DFT results

Crystal; Space group; System; Theory; Remark; Computed lowest direct bandgap [eV]
CsLiS; R3̄m, No. 166; -; HSE; -; 1.880
Sb₄AlNAs₄; I4̄, No. 82; uniaxially strained by -0.5% along [110]; HSE; doubtful; 0.552
Ba4N2HI; R-3m; -; LDA (VWN); -; 1.129
Mg₂In₂O₅; R3m, No. 160; uniaxially strained by +3% along [0001]; DD-r2SCANH; -; 4.342